DFT results

formula; space group; theory; enthalpy of mixing ΔH_mix from the I-42d end members BSi2P and BGe2P [meV per atom]
B2SiGe3P2; C2; WC; 0.944